Q: What does r2SCAN+rVV10 give for Cs₈BeZr₆Br₂₀ (space group Fm3̄m, cubic)?
A: The average partial charge on cesium by Bader partitioning is 0.85 e, the average partial charge on beryllium by Bader partitioning is -1.40 e, the average partial charge on zirconium by Bader partitioning is 1.56 e and the average partial charge on bromine by Bader partitioning is -0.74 e.

Q: What does hybrid DFT (HSE06) give for CdSiAsP (space group I212121)?
A: The calculated bandgap is 1.85 eV.